crystal; space group; case; method; remark; result
TiRe; Pm-3m, no. 221; (111)-oriented single crystal, current direction [10-1], completely diffuse boundary scattering at the surfaces; r2SCAN + a Boltzmann size-effect model; "not checked against measurements; its bulk resistivity comes from a calculation that missed its lab check"; "resistivity of a 5 nm wide square wire at 295 K 19.3 uOhm cm; resistivity of a 10 nm wide square wire at 295 K 12.9 uOhm cm; resistivity of a 20 nm wide square wire at 295 K 9.61 uOhm cm"
Rh2Si; Pnma, no. 62; Fuchs–Sondheimer p = 0, no grain-boundary scattering, averaged over orientations; r2SCAN + a Boltzmann size-effect model; "not checked against measurements; its bulk resistivity comes from a calculation that missed its lab check"; "resistivity of a 5 nm wide square wire at 295 K 84.5 uOhm cm; resistivity of a 10 nm wide square wire at 295 K 69.4 uOhm cm; resistivity of a 20 nm wide square wire at 295 K 62.1 uOhm cm; resistivity of a 50 nm wide square wire at 295 K 57.9 uOhm cm"
AuCd-type MoPt; -; (001)-oriented single crystal, current direction [010], completely diffuse boundary scattering at the surfaces; r2SCAN + a Boltzmann size-effect model; "not checked against measurements; its bulk resistivity comes from a calculation that missed its lab check"; "resistivity of a 5 nm wide square wire at 295 K 20.4 uOhm cm; resistivity of a 10 nm wide square wire at 295 K 17.3 uOhm cm; resistivity of a 20 nm wide square wire at 295 K 15.5 uOhm cm"
WRh3; P63/mmc; (0001) top surface, current in that plane and perpendicular to [11-20], single crystal with fully diffuse surfaces; r2SCAN + a Boltzmann size-effect model; "not checked against measurements; its bulk resistivity comes from a calculation that missed its lab check"; "resistivity of a 5 nm wide square wire at 295 K 44.1 uOhm cm; resistivity of a 10 nm wide square wire at 295 K 34.0 uOhm cm; resistivity of a 20 nm wide square wire at 295 K 28.5 uOhm cm"
L12 Al3Zr; Pm-3m; averaged over orientations, single crystal with fully diffuse surfaces; r2SCAN+SOC + a Boltzmann size-effect model; "not checked against measurements; its bulk resistivity comes from a calculation that missed its lab check"; "resistivity of a 5 nm wide square wire at 295 K 28.7 uOhm cm; resistivity of a 10 nm wide square wire at 295 K 19.1 uOhm cm; resistivity of a 20 nm wide square wire at 295 K 14.3 uOhm cm; resistivity of a 50 nm wide square wire at 295 K 11.5 uOhm cm"
YNi2Si2; I4/mmm, no. 139; Fuchs–Sondheimer p = 0, no grain-boundary scattering, averaged over orientations; RPBE + a Boltzmann size-effect model; "not checked against measurements; its bulk resistivity comes from a calculation that missed its lab check"; "resistivity of a 5 nm wide square wire at 295 K 41.1 uOhm cm; resistivity of a 10 nm wide square wire at 295 K 29.8 uOhm cm; resistivity of a 20 nm wide square wire at 295 K 24.0 uOhm cm; resistivity of a 50 nm wide square wire at 295 K 20.7 uOhm cm"
B2 RhZn; -; (110)-oriented single crystal, current direction [001], completely diffuse boundary scattering at the surfaces; r2SCAN + a Boltzmann size-effect model; "not checked against measurements; its bulk resistivity comes from a calculation that missed its lab check"; "resistivity of a 5 nm wide square wire at 295 K 20.9 uOhm cm; resistivity of a 10 nm wide square wire at 295 K 12.8 uOhm cm; resistivity of a 20 nm wide square wire at 295 K 8.62 uOhm cm"
beta-WB; Cmcm; (111) top surface, current in that plane and perpendicular to [10-1], single crystal with fully diffuse surfaces; r2SCAN + a Boltzmann size-effect model; "not checked against measurements; its bulk resistivity comes from a calculation that missed its lab check"; "resistivity of a 5 nm wide square wire at 295 K 27.6 uOhm cm; resistivity of a 10 nm wide square wire at 295 K 19.7 uOhm cm; resistivity of a 20 nm wide square wire at 295 K 15.9 uOhm cm"
B2 nickel monoaluminide; -; Fuchs–Sondheimer p = 0, no grain-boundary scattering, averaged over orientations; RPBE + a Boltzmann size-effect model; "not checked against measurements; its bulk resistivity comes from a calculation that missed its lab check"; "resistivity of a 5 nm wide square wire at 295 K 22.1 uOhm cm; resistivity of a 10 nm wide square wire at 295 K 14.3 uOhm cm; resistivity of a 20 nm wide square wire at 295 K 10.2 uOhm cm; resistivity of a 50 nm wide square wire at 295 K 7.67 uOhm cm"
Ni5Al3; Cmmm, no. 65; top-surface normal (001), J ∥ [110], single crystal, p = 0, b > a setting; r2SCAN + a Boltzmann size-effect model; "not checked against measurements; its bulk resistivity comes from a calculation that missed its lab check"; "resistivity of a 5 nm wide square wire at 295 K 44.3 uOhm cm; resistivity of a 10 nm wide square wire at 295 K 29.6 uOhm cm; resistivity of a 20 nm wide square wire at 295 K 22.2 uOhm cm"
Ti3B4; Immm, no. 71; monocrystalline with (010) top facet, current flow in the plane of that facet and normal to [100], zero surface specularity; r2SCAN + a Boltzmann size-effect model; "not checked against measurements; its bulk resistivity comes from a calculation that missed its lab check"; "resistivity of a 5 nm wide square wire at 295 K 66.2 uOhm cm; resistivity of a 10 nm wide square wire at 295 K 43.0 uOhm cm; resistivity of a 20 nm wide square wire at 295 K 30.9 uOhm cm"
AuCu3-type YSn3; -; Fuchs–Sondheimer p = 0, no grain-boundary scattering, averaged over orientations; RPBE + a Boltzmann size-effect model; "not checked against measurements; its bulk resistivity comes from a calculation that missed its lab check; the phonons aren't converged"; "resistivity of a 5 nm wide square wire at 295 K 44.6 uOhm cm; resistivity of a 10 nm wide square wire at 295 K 34.9 uOhm cm; resistivity of a 20 nm wide square wire at 295 K 30.3 uOhm cm; resistivity of a 50 nm wide square wire at 295 K 27.7 uOhm cm"
ScNi2Si2; I4/mmm, no. 139; (110)-oriented single crystal, current direction [1-10], completely diffuse boundary scattering at the surfaces; r2SCAN + a Boltzmann size-effect model; "not checked against measurements; its bulk resistivity comes from a calculation that missed its lab check"; "resistivity of a 5 nm wide square wire at 295 K 40.7 uOhm cm; resistivity of a 10 nm wide square wire at 295 K 31.1 uOhm cm; resistivity of a 20 nm wide square wire at 295 K 25.9 uOhm cm"
CaCu2Si2; I4/mmm, no. 139; Fuchs–Sondheimer p = 0, no grain-boundary scattering, averaged over orientations; r2SCAN + a Boltzmann size-effect model; "not checked against measurements; its bulk resistivity comes from a calculation that missed its lab check"; "resistivity of a 5 nm wide square wire at 295 K 33.0 uOhm cm; resistivity of a 10 nm wide square wire at 295 K 20.8 uOhm cm; resistivity of a 20 nm wide square wire at 295 K 14.5 uOhm cm; resistivity of a 50 nm wide square wire at 295 K 10.8 uOhm cm"
Cu2HfIn; Fm-3m, no. 225; (001)-oriented single crystal, current direction [110], completely diffuse boundary scattering at the surfaces; r2SCAN + a Boltzmann size-effect model; "not checked against measurements; its bulk resistivity comes from a calculation that missed its lab check"; "resistivity of a 5 nm wide square wire at 295 K 40.5 uOhm cm; resistivity of a 10 nm wide square wire at 295 K 25.9 uOhm cm; resistivity of a 20 nm wide square wire at 295 K 18.8 uOhm cm"
TiCr2; Fd-3m, no. 227; monocrystalline with (110) top facet, current flow in the plane of that facet and normal to [1-10], zero surface specularity; r2SCAN + a Boltzmann size-effect model; "not checked against measurements; its bulk resistivity comes from a calculation that missed its lab check"; "resistivity of a 5 nm wide square wire at 295 K 40.5 uOhm cm; resistivity of a 10 nm wide square wire at 295 K 27.6 uOhm cm; resistivity of a 20 nm wide square wire at 295 K 20.8 uOhm cm"